Calculated properties

With r2SCAN, we obtain for Ge2BiSbS5 (space group Cm) a mean distance from Bi to its 6 nearest neighbours of 2.816 Å and a mean distance from Sb to its 6 nearest neighbours of 2.807 Å. With PBE, we obtain for Ge₂BiSbTe₅ (space group Cm) a mean distance from Bi to its 6 nearest neighbours of 3.181 Å. With PBEsol, we obtain for BiPTa₂O₄Se₄ (space group Cm) a mean distance from Bi to its 6 nearest neighbours of 2.675 Å and a mean distance from P to its 6 nearest neighbours of 2.620 Å. Calculations on InBiTaSbO₈ (space group Cm) with PBEsol yield a mean distance from Bi to its 6 nearest neighbours of 2.385 Å and a mean distance from In to its 6 nearest neighbours of 2.299 Å. With PBE+D3(BJ), we obtain for Bi3AsSb4Se6Te6 (space group Pm) a mean distance from Bi to its 6 nearest neighbours of 3.015 Å and a mean distance from As to its 6 nearest neighbours of 2.804 Å. With PBEsol, we obtain for Ge₂BiSbSe₅ (space group Cm) a mean distance from Bi to its 6 nearest neighbours of 2.922 Å.